Calculated properties

CuPt-ordered GaP$_{0.5}$As$_{0.5}$ (same cell size and shape as Al$_2$PAs) was studied in PET-OMAD-S+D3(BJ) (machine-learned potential), where its lowest ω$_{opt}$(Γ) (< 0 if imaginary) equals 61.89 cm-1.
Within MACE-MPA-0 (machine-learned potential), YGa$_2$Al$_3$N$_6$ (yttrium gallium aluminum nitride) (Cm, #8) is found to have a lowest ω$_{opt}$(Γ) (< 0 if imaginary) of 139.4 cm-1.
Within PET-MAD-S 1.6 (machine-learned potential), ordered Si$_{0.5}$Ge$_{0.5}$O$_2$ (I4$_1$md, #109) (-2% strain applied along the [001] axis) is found to have a lowest ω$_{opt}$(Γ) (< 0 if imaginary) of 191.2 cm-1.
Mg2ZrGeO6 (R3) was studied in SevenNet-0 (machine-learned potential), where its lowest ω$_{opt}$(Γ) (< 0 if imaginary) equals 156.8 cm-1.
Within MACE-MPA-0 (machine-learned potential), SiN$_2$O$_7$ (P6$_3$/m, #176) is found to have a lowest ω$_{opt}$(Γ) (< 0 if imaginary) of -933.5 cm-1.
Within PBEsol, W3Re (P2/m) is found to have a lowest ω$_{opt}$(Γ) (< 0 if imaginary) of 109.2 cm-1.
ordered In$_{0.8}$Al$_{0.2}$P (Cm, #8) was studied in PET-MAD-S 1.6 (machine-learned potential), where its lowest ω$_{opt}$(Γ) (< 0 if imaginary) equals 63.31 cm-1.
magnesium silicon nitride (R3m, #160) was studied in PBEsol, where its lowest ω$_{opt}$(Γ) (< 0 if imaginary) equals 198.1 cm-1.
Ga$_2$SbBi (R3m, #160) was studied in MACE-MPA-0 (machine-learned potential), where its lowest ω$_{opt}$(Γ) (< 0 if imaginary) equals 42.30 cm-1.
Within EAM (force field), TiPt$_2$Pd intermetallic (P4mm, #99) (same cell size and shape as TiCo$_2$Pd) is found to have a lowest ω$_{opt}$(Γ) (< 0 if imaginary) of 115.4 cm-1.
Bi2S3 (R-3m) was studied in rev-vdW-DF2, where its lowest ω$_{opt}$(Γ) (< 0 if imaginary) equals 45.31 cm-1.
Within PET-OMat-S (machine-learned potential), L10 CuNi (-2.4% (001) biaxial strain, out-of-plane dimension fixed) is found to have a lowest ω$_{opt}$(Γ) (< 0 if imaginary) of 209.6 cm-1.
Within vdW-DF-cx, wurtzite gallium nitride (+1.5% strain applied along the [11-20] axis) is found to have a lowest ω$_{opt}$(Γ) (< 0 if imaginary) of 133.8 cm-1.
W$_3$Ti$_2$Al$_4$ intermetallic (C222, #21) was studied in MACE-MPA-0 (machine-learned potential), where its lowest ω$_{opt}$(Γ) (< 0 if imaginary) equals -61.66 cm-1.
A sheet of GeSb2Se4 was studied in PBE, where its lowest ω$_{opt}$(Γ) (< 0 if imaginary) equals 28.00 cm-1.
Within PBE, an atomically thin sheet of ordered InTe$_{0.5}$Se$_{0.5}$ (-2% equibiaxial in-plane strain) is found to have a lowest ω$_{opt}$(Γ) (< 0 if imaginary) of 35.93 cm-1.
Within r2SCAN+rVV10, niobium oxide diiodide (C2, #5) (-3% strain applied along the [001] axis) is found to have a lowest ω$_{opt}$(Γ) (< 0 if imaginary) of 52.99 cm-1.
fluorite-type cobalt disilicide (biaxial ε$_∥$ = +1.5%, (001) plane) was studied in PET-OMAD-S (machine-learned potential), where its lowest ω$_{opt}$(Γ) (< 0 if imaginary) equals 306.0 cm-1.
Cr3NiPb4 (P-3m1) was studied in SevenNet-l3i5 (machine-learned potential), where its lowest ω$_{opt}$(Γ) (< 0 if imaginary) equals 51.03 cm-1.
alumina (Pnnm, #58) (under 8 GPa) was studied in PBE, where its lowest ω$_{opt}$(Γ) (< 0 if imaginary) equals 41.14 cm-1, its relative permittivity ε$_r$ (electronic contribution, averaged over directions) equals 2.824 and its directionally averaged long-wavelength refractive index equals 1.681. In the lab, Al2O3 (phase not stated) at ambient pressure shows an electronic permittivity of 3.1 (square of refractive index). In the lab, Al2O3 (ruby, R-3c) at ambient pressure shows a refractive index of 1.77 (ruby).
Within MACE-MPA-0 (machine-learned potential), mercurous nitrate (R3m, #160) (remark: doubtful: it relaxed to a cell whose proportions differ from the given one's by over 8%) is found to have a lowest ω$_{opt}$(Γ) (< 0 if imaginary) of -139.8 cm-1.
PtNiGeSi (Pmn21) was studied in SevenNet-l3i5 (machine-learned potential), where its lowest ω$_{opt}$(Γ) (< 0 if imaginary) equals 61.13 cm-1.
Within MACE-MPA-0 (machine-learned potential), Pb$_2$LaNbO$_6$ (lead lanthanum niobium oxide) (C2/m, #12) is found to have a lowest ω$_{opt}$(Γ) (< 0 if imaginary) of -58.32 cm-1.
Within MACE-MPA-0 (machine-learned potential), AlCu intermetallic (P4/mmm, #123) (+2.25% (001) biaxial strain, out-of-plane dimension fixed) is found to have a lowest ω$_{opt}$(Γ) (< 0 if imaginary) of 164.6 cm-1.
Within optB88-vdW, a sheet of TaWS4 (+3.6% biaxial strain in its plane) is found to have a lowest ω$_{opt}$(Γ) (< 0 if imaginary) of 110.1 cm-1.
Within PBE+D3(BJ), gamma-gallium selenide (R3m, #160) (biaxial ε$_∥$ = -3%, (0001) plane) is found to have a lowest ω$_{opt}$(Γ) (< 0 if imaginary) of 56.86 cm-1, a relative permittivity ε$_r$ (electronic contribution, averaged over directions) of 7.882 and a directionally averaged long-wavelength refractive index of 2.807. In the lab, unstrained GaSe (phase not stated) shows an electronic permittivity of 6.55 and a refractive index of 2.94 (at 589 nm).
NbSi5C6 (P3m1) was studied in GFN1-xTB (tight binding), where its lowest ω$_{opt}$(Γ) (< 0 if imaginary) equals 77.06 cm-1.
NbHf$_5$C$_2$N$_4$ (P-3m1, #164) was studied in MACE-MPA-0 (machine-learned potential), where its lowest ω$_{opt}$(Γ) (< 0 if imaginary) equals 66.33 cm-1.
TeSe (P3221) (-0.8% biaxial strain in the (0001) plane) was studied in LDA, where its lowest ω$_{opt}$(Γ) (< 0 if imaginary) equals 44.00 cm-1.
Within PET-OMat-S (machine-learned potential), Mn$_2$Fe$_5$CoB$_4$ (manganese iron cobalt boride) (Pm, #6) is found to have a lowest ω$_{opt}$(Γ) (< 0 if imaginary) of 135.9 cm-1.
Within PBEsol, GaIn$_3$PSb$_2$As (Pmm2, #25) (-3% strain along the [001] axis, no transverse cell relaxation) is found to have a lowest ω$_{opt}$(Γ) (< 0 if imaginary) of 38.52 cm-1.
Within GFN1-xTB (tight binding), an atomically thin sheet of niobium disulfide (+1.5% equibiaxial in-plane strain) is found to have a lowest ω$_{opt}$(Γ) (< 0 if imaginary) of 177.9 cm-1.